Computed values

Crystal, Symmetry, Method, Shear modulus (Hill average) [GPa], Young's modulus (Hill average) [GPa], Poisson's ratio (Hill average), Longitudinal speed of sound in a polycrystal [km/s], Transverse speed of sound in a polycrystal [km/s], Elastic Debye temperature [K]
CdZnSeO, "I2₁2₁2₁, no. 24", MACE-MPA-0 (machine-learned potential), 20.84, 57.02, 0.368, 4.139, 1.893, 236.1
Hf₃Zr₃Ge₂O₁₆, "C2, no. 5", MACE-MPA-0+D3(BJ) (machine-learned potential), 59.84, 164.2, 0.372, 6.206, 2.805, 423.3